Computed values

Q: What does r²SCAN+rVV10 give for CaSb2 (calcium antimonide) [C2/m, #12]?
A: The D_calc is 5.11 g/cm³, the energy above the convex hull of competing phases is 102 meV/atom, the E_coh is 3.23 eV/atom and the total density of states (TDOS) at E_F is 0.32 per eV per atom.

Q: What does r2SCAN give for ScPd7Ge2 (scandium palladium germanide) [I4/mmm, #139]?
A: The ΔE_f is -0.65 eV/atom.

Task: estimate the r2SCAN result for Ti2Mn3Si (titanium manganese silicide) [P63/mmc, #194].
Answer: incompressibility 107 GPa

Task: estimate the r²SCAN+rVV10, against HSE06's band edges result for H at an interstitial site (H_i) in Hg3SeS2 [Cc, #9].
Answer: H⁺ interstitial formation energy at the valence band edge 0.34 eV

Q: What does r²SCAN+rVV10 give for LaAl2Si2 [P-3m1]?
A: The D_calc is 3.82 g/cm³, the energy above the convex hull of competing phases is -2 meV/atom, the E_coh is 4.73 eV/atom and the total density of states (TDOS) at E_F is 0.36 per eV per atom.

Q: What does HSE06 give for NaReO4 (sodium rhenium oxide) [I41/a, #88]?
A: The calculated bandgap is 5.41 eV.

Task: estimate the r2SCAN result for scheelite-type YCrO4 (remark: the magnetic order is undecided).
Answer: total magnetic moment per atom 0.17 μB/atom

Q: What does PBEsol give for Cu15Te8 [P3m1]?
A: The atomic volume is 18.2 Å³ per atom.

Task: estimate the vdW-DF-cx result for SbSiTe3 [R-3, #148].
Answer: D_calc 5.65 g/cm³ and energy above the convex hull of competing phases -28 meV/atom

Task: estimate the r²SCAN+rVV10 result for KBi2CuS4 (potassium bismuth copper sulfide) [Cmc21, #36].
Answer: total magnetic moment per atom 0.00 μB/atom

Task: estimate the r²SCAN+rVV10 result for a (10-11)-oriented surface of Sc2BiSe (scandium bismuth selenide) [P-6m2, #187].
Answer: surface energy γ 1.03 J m-2

Task: estimate the HSE06 result for Mg5Ta4O15 [P-3c1].
Answer: calculated minimum direct energy gap 4.31 eV and calculated band gap in the presence of spin-orbit coupling 4.29 eV

Q: What does r2SCAN give for Sc2SiTe [I41/amd, #141] (elements: metals)?
A: The E_form of the lowest-energy stoichiometric antisite pair is -0.17 eV.

Task: estimate the RPBE result for a (001)-oriented surface of Cd2GeP4 [Pnma, #62] (remark: on (001), C nearest to Cd, O to Cd and P).
Answer: RPBE dissociative adsorption energy of CO2 (adjacent fragments) 1.35 eV

Task: estimate the r²SCAN+rVV10 result for Hg8Cd7MoTe8S8 [P1, #1].
Answer: total magnetic moment per atom 0.00 μB/atom

Q: What does r²SCAN+rVV10 give for AgTeSe [P2/c, #13]?
A: The total magnetic moment per atom is 0.00 μB/atom.